{"compound": "AlN(0001), with three F for every four top Al atoms", "system": "C atom (bonded to 3 H and C; C-C 1.55 Å) of intact adsorbed ZnEt2, coverage 1.00 per nm²", "method": "PBEsol ΔSCF on r²SCAN+rVV10 geometries", "remark": "its lab check passed, but had no case like this; the slab has an unscreened polarization field; the slab's own field lowers the top's lines by roughly 0.55 eV against the substrate's; at best metastable, as a reacted form is lower; a bond of the surface opens", "core-level C 1s binding energy (from the vacuum level of the adsorbate-free surface, calibrated to one measured line) [eV]": 291.40}
{"compound": "(-111)-oriented monoclinic ZrO2 after surface hydroxylation (4.5 × 10¹⁴ OH/cm² in bridging sites)", "system": "C atom (bonded to 3 H and C; C-C 1.54 Å; one of 2 alike) of intact adsorbed AlEt3, θ = 0.75 nm⁻²", "method": "HSE06 ΔSCF on r²SCAN+rVV10 geometries", "remark": "its lab check passed, but had no case like this; a bond of the surface opens", "core-level C 1s binding energy (from the vacuum level of the adsorbate-free surface, calibrated to one measured line) [eV]": 289.09}
{"compound": "α-cristobalite SiO2(101) with 4.9 single silanols per nm²", "system": "C atom (bonded to 3 H and C; one of 6 alike) of intact adsorbed Al(iPr)3, coverage 0.61 per nm²", "method": "r²SCAN ΔSCF on r²SCAN+rVV10 geometries", "remark": "its lab check passed, but had no case like this", "core-level C 1s binding energy (from the vacuum level of the adsorbate-free surface, calibrated to one measured line) [eV]": 289.22}
{"compound": "bare TiN(100)", "system": "C atom (bonded to H and 2 C, and to Ti of the surface) of intact adsorbed MgCp2, coverage 0.86 per nm²", "method": "RPBE ΔSCF on r²SCAN+rVV10 geometries", "remark": "its lab check passed, but had no case like this; partly dissociated, with a bond stretched by over 18%", "core-level C 1s binding energy (from the Fermi level, calibrated to one measured line) [eV]": 284.76}
{"compound": "uncovered (100) face of copper", "system": "C atom (bonded to H and 2 C, and to Cu of the surface; one of 3 alike) of intact adsorbed Ru(EtCp)2, θ = 0.99 nm⁻²", "method": "RPBE ΔSCF on r²SCAN+rVV10 geometries", "remark": "its lab check passed, but had no case like this; partly dissociated, with a bond stretched by over 18%", "core-level C 1s binding energy (from the Fermi level, calibrated to one measured line) [eV]": 284.27}
{"compound": "clean (110) surface of In0.5Ga0.5As", "system": "C atom (bonded to 3 H and C; one of 2 alike) of intact adsorbed iPrOH, θ = 0.69 nm⁻²", "method": "HSE06 ΔSCF on r²SCAN+rVV10 geometries", "remark": "its lab check passed, but had no case like this; the alloy is an ordered stand-in", "core-level C 1s binding energy (from the vacuum level of the adsorbate-free surface, calibrated to one measured line) [eV]": 290.17}
{"compound": "clean (111) surface of Cu2O", "system": "C atom (bonded to 3 H and N; one of 2 alike) of intact adsorbed SiMe3(NMe2), θ = 0.81 nm⁻²", "method": "r²SCAN ΔSCF on r²SCAN+rVV10 geometries", "remark": "its lab check passed, but had no case like this; another termination may be more stable; the surface is metastable, as it has a lower form", "core-level C 1s binding energy (from the vacuum level of the adsorbate-free surface, calibrated to one measured line) [eV]": 290.96}
{"compound": "uncovered (0001) face of ruthenium", "system": "C atom (bonded to 3 H and N; one of 4 alike) of intact adsorbed Mo(NtBu)2(NMe2)2, θ = 0.63 nm⁻²", "method": "PBEsol ΔSCF on r²SCAN+rVV10 geometries", "remark": "its lab check passed, but had no case like this; partly dissociated, with a bond stretched by over 18%", "core-level C 1s binding energy (from the Fermi level, calibrated to one measured line) [eV]": 285.10}
{"compound": "bare β-Si3N4(10-10)", "system": "C atom (bonded to 2 H, C and O) of intact adsorbed EtOH, coverage 0.76 per nm²", "method": "PBEsol ΔSCF on r²SCAN+rVV10 geometries", "remark": "its lab check passed, but had no case like this; a bond of the surface opens; less sure, as electrons probably drifted into a level that the hole pulls down", "core-level C 1s binding energy (from the vacuum level of the adsorbate-free surface, calibrated to one measured line) [eV]": 293.84}
{"compound": "hydroxylated monoclinic HfO2(-111), with 2.3 terminal OH and 2.3 bridging OH per nm²", "system": "C atom (in C8H19N2OW; bonded to 3 H and C; one of 6 alike) of the adsorbed product of the step O-W(NtBu)2(NMe2)* + H2O → O-W(NtBu)2(OH)* + HNMe2 (earlier: W(NtBu)2(NMe2)2 binds at O-H and loses NMe2 as HNMe2), coverage 0.76 per nm²", "method": "HSE06 ΔSCF on r²SCAN+rVV10 geometries", "remark": "its lab check passed, but had no case like this; the product may have lower forms", "core-level C 1s binding energy (from the vacuum level of the adsorbate-free surface, calibrated to one measured line) [eV]": 289.85}
{"compound": "bare (11-20) face of 4H-SiC", "system": "C atom (in C5H7O2; bonded to O and 3 C; one of 2 alike) of reacted acetylacetone (enol) (split into C5H7O2 (on C and Si) and H (on C)), θ = 0.93 nm⁻²", "method": "PBEsol ΔSCF on r²SCAN+rVV10 geometries", "remark": "other products may be lower", "core-level C 1s binding energy (from the vacuum level of the adsorbate-free surface, calibrated to one measured line) [eV]": 291.23, "core-level C 1s binding-energy shift (relative to the substrate's own line) [eV]": 3.13}
{"compound": "bare diamond(100), with symmetric dimers (2×1)", "system": "C atom (in CH3; bonded to 3 H, and to C of the surface) of reacted SiMe3Cl (split into C2H6ClSi (on C) and CH3 (on C)), coverage 0.99 per nm²", "method": "HSE06 ΔSCF on r²SCAN+rVV10 geometries", "remark": "its lab check passed, but had no case like this; other products may be lower", "core-level C 1s binding energy (from the vacuum level of the adsorbate-free surface, calibrated to one measured line) [eV]": 289.83, "core-level C 1s binding-energy shift (relative to the substrate's own line) [eV]": -1.17}
{"compound": "bare W(110)", "system": "C atom (bonded to 3 H and C) of intact adsorbed butanal, coverage 0.88 per nm²", "method": "RPBE ΔSCF on r²SCAN+rVV10 geometries", "remark": "its lab check passed, but had no case like this; the hole is probably overscreened in this small cell", "core-level C 1s binding energy (from the Fermi level, calibrated to one measured line) [eV]": 285.13}
{"compound": "Mo(110)-(2×1) with 0.5 ML of O in threefold hollow sites", "system": "C atom (in C12H30HfN3; bonded to 2 H, N and C; one of 6 alike) of reacted Hf(NEt2)4 (split into C12H30HfN3 (on O) and C4H10N (on Mo)), θ = 0.55 nm⁻²", "method": "PBEsol ΔSCF on r²SCAN+rVV10 geometries", "remark": "its lab check passed, but had no case like this; other products may be lower", "core-level C 1s binding energy (from the Fermi level, calibrated to one measured line) [eV]": 285.48}
{"compound": "uncovered (0001) face of cobalt", "system": "C atom (in C2H5; bonded to 3 H and C) of the adsorbed product of the step ZnEt* → Zn* + Et* (earlier: ZnEt2 dissociates at its bond to Et), θ = 1.19 nm⁻²", "method": "RPBE ΔSCF on r²SCAN+rVV10 geometries", "remark": "its lab check passed, but had no case like this; the product may have lower forms", "core-level C 1s binding energy (from the Fermi level, calibrated to one measured line) [eV]": 284.64}
{"compound": "bare (010) face of beta-Ga2O3", "system": "C atom (bonded to 2 C and N) of intact adsorbed aniline, θ = 0.73 nm⁻²", "method": "PBEsol ΔSCF on r²SCAN+rVV10 geometries", "remark": "its lab check passed, but had no case like this; the surface is metastable, as it has a lower form", "core-level C 1s binding energy (from the vacuum level of the adsorbate-free surface, calibrated to one measured line) [eV]": 292.15}
{"compound": "fluorinated wurtzite ZnO(0001), with 5.6 bridging F per nm²", "system": "C atom (in C2H3O2; bonded to 3 H and C) of reacted acetic acid (split into C2H3O2 (on Zn) and H (on F)), θ = 0.92 nm⁻²", "method": "HSE06 ΔSCF on r²SCAN+rVV10 geometries", "remark": "its lab check passed, but had no case like this; the slab has an unscreened polarization field; the slab's own field lowers the top's lines by roughly 0.2 eV against the substrate's; other products may be lower", "core-level C 1s binding energy (from the vacuum level of the adsorbate-free surface, calibrated to one measured line) [eV]": 290.65}
{"compound": "bare InP(110)", "system": "C atom (in CH3O; bonded to 3 H and O) of the adsorbed product of the step MeOH → OMe* + H* (MeOH dissociates at a bond to H), coverage 0.68 per nm²", "method": "HSE06 ΔSCF on r²SCAN+rVV10 geometries", "remark": "its lab check passed, but had no case like this; the product may have lower forms", "core-level C 1s binding energy (from the vacuum level of the adsorbate-free surface, calibrated to one measured line) [eV]": 289.94}
{"compound": "bare hexagonal La2O3(0001)", "system": "C atom (in C4F3; bonded to F and C, and to O of the surface; C-F 1.33 Å, C-C 1.46 Å, C-surface O 1.21 Å) of reacted hexafluorobutadiene (split into 3 × F (on La) and C4F3 (on La and O)), coverage 0.83 per nm²", "method": "HSE06 ΔSCF on r²SCAN+rVV10 geometries", "remark": "its lab check passed, but had no case like this; other products may be lower; a little less sure, as it converged slowly", "core-level C 1s binding energy (from the vacuum level of the adsorbate-free surface, calibrated to one measured line) [eV]": 294.83}
{"compound": "bare C54-TiSi2(001)", "system": "C atom (bonded to H and 2 C, and to Ti of the surface) of intact adsorbed RuCp2, coverage 0.64 per nm²", "method": "RPBE ΔSCF on r²SCAN+rVV10 geometries", "remark": "its lab check passed, but had no case like this; the thin slab distorts; the surface is metastable, as it has a lower form; partly dissociated, with a bond stretched by over 18%; a bond of the surface opens", "core-level C 1s binding energy (from the Fermi level, calibrated to one measured line) [eV]": 283.68}
{"compound": "uncovered (110) face of tantalum", "system": "C atom (in C4F2; bonded to 2 C, and to 3 Ta of the surface) of reacted hexafluorobutadiene (split into 4 × F (on Ta) and C4F2 (on Ta)), θ = 0.81 nm⁻²", "method": "RPBE ΔSCF on r²SCAN+rVV10 geometries", "remark": "its lab check passed, but had no case like this; other products may be lower", "core-level C 1s binding energy (from the Fermi level, calibrated to one measured line) [eV]": 283.81}
{"compound": "Al2O3 (amorphous, 7.2 surface OH per nm²)", "system": "C atom (bonded to N and 3 C; C-N 1.44 Å, C-C 1.53 to 1.54 Å) of intact adsorbed Mo(NtBu)2(NMe2)2, θ = 0.45 nm⁻²", "method": "r²SCAN ΔSCF on r²SCAN+rVV10 geometries", "remark": "its lab check passed, but had no case like this; one small patch, and a learned potential made the glass; the surface is metastable, as it has a lower form; at best metastable, as a reacted form is lower; a bond of the surface opens", "core-level C 1s binding energy (from the vacuum level of the adsorbate-free surface, calibrated to one measured line) [eV]": 291.75}
{"compound": "uncovered (111) face of platinum", "system": "C atom (in C4O4W; bonded to O and W; one of 4 alike) of the adsorbed product of the step W(CO)5* → W(CO)4* + CO* (earlier: W(CO)6 dissociates at its bond to CO), θ = 0.94 nm⁻²", "method": "PBEsol ΔSCF on r²SCAN+rVV10 geometries", "remark": "its lab check passed, but had no case like this; the program warned about the relaxation's electronic state; the product may have lower forms", "core-level C 1s binding energy (from the Fermi level, calibrated to one measured line) [eV]": 285.38}
{"compound": "uncovered (111) face of rhodium", "system": "C atom (in a molecule with no bond to the surface; bonded to 2 H, C and Ga; one of 3 alike) of intact adsorbed GaEt3, θ = 1.01 nm⁻²", "method": "RPBE ΔSCF on r²SCAN+rVV10 geometries", "remark": "its lab check passed, but had no case like this; at best metastable, as a reacted form is lower; a charge-transfer final state, so the main line may lie higher", "core-level C 1s binding energy (from the Fermi level, calibrated to one measured line) [eV]": 283.58}
{"compound": "amorphous Si2N2O with surface densities of 1.7 NH2, 3.4 OH and 3.4 NH per nm²", "system": "C atom (in CF2; bonded to 2 F, and to N and Si of the surface) of reacted CF2 (inserted into a surface Si-N bond), θ = 0.85 nm⁻²", "method": "HSE06 ΔSCF on r²SCAN+rVV10 geometries", "remark": "its lab check passed, but had no case like this; one small patch, and a learned potential made the glass; the surface is metastable, as it has a lower form; other products may be lower", "core-level C 1s binding energy (from the vacuum level of the adsorbate-free surface, calibrated to one measured line) [eV]": 294.23}
{"compound": "bare Ir(111)", "system": "C atom (bonded to 3 H and C; one of 3 alike) of intact adsorbed tBuOH, coverage 0.98 per nm²", "method": "r²SCAN ΔSCF on r²SCAN+rVV10 geometries", "remark": "its lab check passed, but had no case like this", "core-level C 1s binding energy (from the Fermi level, calibrated to one measured line) [eV]": 284.27}
{"compound": "bare RuAl(110)", "system": "C atom (bonded to 2 H, N and C) of intact adsorbed EtNH2, coverage 1.00 per nm²", "method": "r²SCAN ΔSCF on r²SCAN+rVV10 geometries", "remark": "its lab check passed, but had no case like this", "core-level C 1s binding energy (from the Fermi level, calibrated to one measured line) [eV]": 286.28}
{"compound": "bare Ge(100), with buckled dimers (p(2×2))", "system": "C atom (in C2H6N; bonded to 3 H and N; one of 2 alike) of reacted Sn(NMe2)4 (split into C6H18N3Sn (on Ge) and C2H6N (on Ge)), coverage 0.78 per nm²", "method": "PBEsol ΔSCF on r²SCAN+rVV10 geometries", "remark": "its lab check passed, but had no case like this; other products may be lower", "core-level C 1s binding energy (from the vacuum level of the adsorbate-free surface, calibrated to one measured line) [eV]": 289.79}
{"compound": "InGaZnO4 (amorphous, 6.9 surface OH per nm²)", "system": "C atom (bonded to 3 H and Pt; one of 3 alike) of intact adsorbed Pt(MeCp)Me3, θ = 0.86 nm⁻²", "method": "r²SCAN ΔSCF on r²SCAN+rVV10 geometries", "remark": "its lab check passed, but had no case like this; one small patch, and a learned potential made the glass; the surface is metastable, as it has a lower form; partly dissociated, with a bond stretched by over 18%; a bond of the surface opens", "core-level C 1s binding energy (from the vacuum level of the adsorbate-free surface, calibrated to one measured line) [eV]": 288.86}
{"compound": "bare cubic TaN(100), distorted", "system": "C atom (bonded to H and 2 C, and to Ta of the surface; C-C 1.47 to 1.57 Å, C-surface Ta 2.28 Å) of intact adsorbed MgCp2, coverage 0.65 per nm²", "method": "RPBE ΔSCF on r²SCAN+rVV10 geometries", "remark": "its lab check passed, but had no case like this; the thin slab distorts; the surface is metastable, as it has a lower form; partly dissociated, with a bond stretched by over 18%; the slab is probably too thin, so it may be 0.4 eV off", "core-level C 1s binding energy (from the Fermi level, calibrated to one measured line) [eV]": 283.99}
{"compound": "Si0.5Ge0.5(100)-(2×1), with one Cl on each dimer atom", "system": "C atom (in CH3; bonded to 3 H, and to Ge of the surface) of reacted GaMe3 (split into C2H6ClGa (with Cl from the slab, on Cl) and CH3 (on Ge)), coverage 0.82 per nm²", "method": "HSE06 ΔSCF on r²SCAN+rVV10 geometries", "remark": "its lab check passed, but had no case like this; one random arrangement of the alloy; other products may be lower", "core-level C 1s binding energy (from the vacuum level of the adsorbate-free surface, calibrated to one measured line) [eV]": 289.44}
{"compound": "uncovered (111) face of aluminum", "system": "C atom (in C2H6Al; bonded to 3 H and Al; one of 2 alike) of the adsorbed product of the step AlHMe2 → AlMe2* + H*, θ = 0.91 nm⁻²", "method": "PBEsol ΔSCF on r²SCAN+rVV10 geometries", "remark": "its lab check passed, but had no case like this; the product may have lower forms", "core-level C 1s binding energy (from the Fermi level, calibrated to one measured line) [eV]": 283.43}